Calculations on cubic InCdLa₂ [Fm3̄m] with r²SCAN yield an interband contribution to ε_2 at 3 eV of 10 and an interband contribution to ε_2 at 5 eV of 5.5.
Calculations on tetragonal AgZr₄Sc₅ [P4/mmm] with r²SCAN yield a CIELAB lightness L* of 78, an a* of 1, a b* value of 2 and a C* of 2.
Calculations on VCr2Mn [Immm] with r²SCAN yield a CIELAB lightness L* of 78, an a* of 1, a b* value of 1 and a C* of 1.
With r2SCAN+rVV10, we obtain for triclinic SnP₁₅ [P1̄] a calculated energy gap including spin-orbit interaction of 0.00 eV.
Calculations on Ga-1212 (GaCu₂PrSr₂O₇) with r2SCAN+U (remark: 4f levels left out) yield an energy above hull (E_hull) of 0.0 meV atom⁻¹, a calculated density of 5.94 g/cm^3 and a net non-4f magnetic moment of 0.00 μB per formula unit.
Calculations on monoclinic TaSrRbS₄ [P2₁/m] with HSE06 yield a calculated smallest valence-to-conduction band separation at the same k-point of 3.47 eV, a calculated energy gap including spin-orbit interaction of 3.46 eV and a calculated lowest direct bandgap including spin-orbit interaction of 3.47 eV.
Calculations on triclinic CuRbI₂Cl₆ [P1̄] with r2SCAN+rVV10 yield a volume of 31 Å³ per atom.
With r²SCAN, we obtain for Na3H2F [C2/c] a Na–F nearest-neighbor distance of 2.32 Å and a Na–H nearest-neighbor distance of 2.35 Å.
Calculations on orthorhombic AlNb₄Ti₄ [Fmmm] with r²SCAN yield a formation enthalpy of 0.0 eV per atom.
Calculations on tetragonal LiUO₂(AsO₄)·4H₂O [P4/n] with r2SCAN+rVV10 yield a C11 of 87.3 GPa, a C12 of 7.0 GPa, a C13 of 19.6 GPa, a C33 of 38.8 GPa, a C44 of 6.6 GPa and a C66 of 14.1 GPa.
With r²SCAN, we obtain for orthorhombic PdAg₂O₂ [Immm] an electron effective mass m_e* along the b direction of 0.47 m₀, a m_e* along a of 0.54 m₀ and a m_e*[001] of 0.79 m₀.
With r²SCAN, we obtain for monoclinic Ga₂Cu₄Y₂La [C2/m] a ρ × λ (worst axis) of 20.3 ×10⁻¹⁶ Ω m².
With r2SCAN+rVV10, we obtain for hexagonal CuNd₃GeSe₇ [P6₃] a formation enthalpy of -1.6 eV per atom.
With r²SCAN, we obtain for orthorhombic Ga₅MgCa₆ [Cmmm] a CIELAB lightness L* of 79, an a* of 4, a b* value of -3 and a C* of 5.
With r2SCAN+U, we obtain for rhombohedral HfMn₂CaO₆ [R3] a volume of 12 Å³ per atom.
With r2SCAN+rVV10, we obtain for orthorhombic OsCs₂P₂ [Ibam] a cesium electric field gradient (V_zz) of -8.15 ×10²¹ V/m², an EFG asymmetry parameter η at the Cs site of 0.59, a Cs quadrupolar coupling constant C_Q (absolute value) of 0.676 MHz, a highest NQR transition frequency for Cs of 0.140 MHz, a phosphorus electric field gradient (V_zz) of -3.65 ×10²¹ V/m² and an EFG asymmetry parameter η at the P site of 0.60.